Calculated properties

Formula & System & Functional & Remark & Result \\
\hline
Si dangling bond with three C neighbors and an added S atom near the polar 4H-SiC/SiO$_{2}$ interface & d = 0.8 Å into 4H-SiC, interface 1: SiO$_{2}$/Si-face 4H-SiC(0001) & HISS & one site in one model; the site was built around H, so may be tight; a lower structure may be missing; the passivant also bonds to other atoms; not checked against measurements & sulfur binding energy (positive when bound, relative to the free atom) for a charge-conserving reaction at q = -1 4.22 eV; binding energy relative to an isolated S atom with the Fermi level at midgap of 4H-SiC (positive = bound) 2.36 eV; binding energy relative to an isolated S atom with the Fermi level at the conduction band minimum of 4H-SiC (positive = bound) 4.22 eV \\
Ga dangling bond with three N back-bonds plus an added S atom near the interface between Si$_{3}$N$_{4}$ and the polar faces of GaN & distance from interface 1 0.6 Å, within GaN, (0001) Ga-face in contact with Si$_{3}$N$_{4}$ & HISS & one site in one model; the defect moves or rebonds away from this site; the site was built around H, so may be tight; a lower structure may be missing; the passivant also bonds to other atoms; not checked against measurements & sulfur binding energy (positive when bound, relative to the free atom) for a charge-conserving reaction at q = -1 3.52 eV; energy gain on capture of a neutral S atom from vacuum (Fermi level at the GaN conduction-band minimum, positive if exothermic) 3.52 eV \\
silicon dangling bond with three silicon neighbors after sulfur addition, close to the interface of HfO$_{2}$ with Si(001) & 0.6 Å into the silicon from its upper (001) interface with HfO$_{2}$ (interface 1) & r2SCAN & one site in one model; the site was built around H, so may be tight; a lower structure may be missing; the passivant also bonds to other atoms; the defect moves or rebonds away from this site; not checked against measurements & sulfur binding energy (positive when bound, relative to the free atom) for a charge-conserving reaction at q = 0 4.16 eV; binding energy relative to an isolated S atom with the Fermi level at the Si valence band maximum (positive = bound) 4.16 eV; S binding energy with respect to the isolated atom, Fermi energy at the centre of the Si band gap (positive if binding is favourable) 4.16 eV; binding energy referenced to a single S atom in vacuum (n-type limit with E$_{F}$ at the Si CBM, positive for exothermic binding) 4.02 eV \\
defect complex of an oxygen vacancy and an added sulfur atom near the a-HfO$_{2}$/a-SiO$_{2}$ heterointerface & within non-crystalline HfO$_{2}$, 1.2 Å from interface no. 1 & r2SCAN & one site in one model; the defect moves or rebonds away from this site; includes a wider rearrangement of the stack; an unsure charge correction; not checked against measurements & sulfur binding energy (positive when bound, relative to the free atom) for a charge-conserving reaction at q = +1 4.05 eV \\